Calculated properties

r²SCAN gives ScCoRu2C in P4/mmm an interband imaginary permittivity ε″ at 3 eV of 25 and an interband imaginary permittivity ε″ at 5 eV of 9.3.

r²SCAN predicts that La3Ag3Ga2 in Cmcm has an interband imaginary permittivity ε″ at 3 eV of 7.1 and an interband imaginary permittivity ε″ at 5 eV of 7.0.

r²SCAN predicts that Pd4Al3Ge in R3, No. 146 has an interband imaginary permittivity ε″ at 0.5 eV of 15, an interband imaginary permittivity ε″ at 0.75 eV of 11, an interband imaginary permittivity ε″ at 1 eV of 24, an interband imaginary permittivity ε″ at 1.25 eV of 26, an interband imaginary permittivity ε″ at 1.5 eV of 26 and an interband imaginary permittivity ε″ at 2 eV of 29.

r²SCAN gives TiNiGa in P63/mmc, No. 194 an interband imaginary permittivity ε″ at 3 eV of 13 and an interband imaginary permittivity ε″ at 5 eV of 8.9.

r²SCAN gives Y2PSe in Pmmn an interband imaginary permittivity ε″ at 0.5 eV of 9.3, an interband imaginary permittivity ε″ at 0.75 eV of 21, an interband imaginary permittivity ε″ at 1 eV of 9.1, an interband imaginary permittivity ε″ at 1.25 eV of 3.3, an interband imaginary permittivity ε″ at 1.5 eV of 2.0 and an interband imaginary permittivity ε″ at 2 eV of 1.3.

r²SCAN gives MgPd3B in C2, No. 5 an interband imaginary permittivity ε″ at 0.5 eV of 80, an interband imaginary permittivity ε″ at 0.75 eV of 47, an interband imaginary permittivity ε″ at 1 eV of 31, an interband imaginary permittivity ε″ at 1.25 eV of 29, an interband imaginary permittivity ε″ at 1.5 eV of 25 and an interband imaginary permittivity ε″ at 2 eV of 18.

r²SCAN predicts that InNb4S8 in P63/mmc, No. 194 has an interband imaginary permittivity ε″ at 0.5 eV of 7.7, an interband imaginary permittivity ε″ at 0.75 eV of 13, an interband imaginary permittivity ε″ at 1 eV of 5.6, an interband imaginary permittivity ε″ at 1.25 eV of 2.4, an interband imaginary permittivity ε″ at 1.5 eV of 1.6 and an interband imaginary permittivity ε″ at 2 eV of 5.0.

r²SCAN predicts that Au2SnBi in Pm, No. 6 has an interband imaginary permittivity ε″ at 0.5 eV of 80, an interband imaginary permittivity ε″ at 0.75 eV of 79, an interband imaginary permittivity ε″ at 1 eV of 54, an interband imaginary permittivity ε″ at 1.25 eV of 39, an interband imaginary permittivity ε″ at 1.5 eV of 30 and an interband imaginary permittivity ε″ at 2 eV of 18.

r²SCAN gives Fe3Co in P4/nmm, No. 129 an interband imaginary permittivity ε″ at 0.5 eV of 44, an interband imaginary permittivity ε″ at 0.75 eV of 28, an interband imaginary permittivity ε″ at 1 eV of 30, an interband imaginary permittivity ε″ at 1.25 eV of 23, an interband imaginary permittivity ε″ at 1.5 eV of 19 and an interband imaginary permittivity ε″ at 2 eV of 17.

r²SCAN gives YNiSb in P63/mmc, No. 194 an interband imaginary permittivity ε″ at 3 eV of 7.9 and an interband imaginary permittivity ε″ at 5 eV of 7.7.

r²SCAN gives ScAg2Zn in F-43m, No. 216 an interband imaginary permittivity ε″ at 3 eV of 7.3 and an interband imaginary permittivity ε″ at 5 eV of 7.8.

r²SCAN predicts that MgSn in C2/m, No. 12 has an interband imaginary permittivity ε″ at 0.5 eV of 43, an interband imaginary permittivity ε″ at 0.75 eV of 36, an interband imaginary permittivity ε″ at 1 eV of 24, an interband imaginary permittivity ε″ at 1.25 eV of 24, an interband imaginary permittivity ε″ at 1.5 eV of 23 and an interband imaginary permittivity ε″ at 2 eV of 26.

r²SCAN predicts that LaMg2Au4Al in R-3m, No. 166 has an interband imaginary permittivity ε″ at 0.5 eV of 88, an interband imaginary permittivity ε″ at 0.75 eV of 57, an interband imaginary permittivity ε″ at 1 eV of 31, an interband imaginary permittivity ε″ at 1.25 eV of 28, an interband imaginary permittivity ε″ at 1.5 eV of 29 and an interband imaginary permittivity ε″ at 2 eV of 18.

r²SCAN predicts that Sc5MgZn3 in P63/mcm, No. 193 has an interband imaginary permittivity ε″ at 3 eV of 9.8 and an interband imaginary permittivity ε″ at 5 eV of 6.0.

r²SCAN gives BaCaSn3 in Cmcm, No. 63 an interband imaginary permittivity ε″ at 3 eV of 12 and an interband imaginary permittivity ε″ at 5 eV of 6.2.

r²SCAN predicts that Hf2Cr3Si in P63/mmc, No. 194 has an interband imaginary permittivity ε″ at 3 eV of 18 and an interband imaginary permittivity ε″ at 5 eV of 8.7.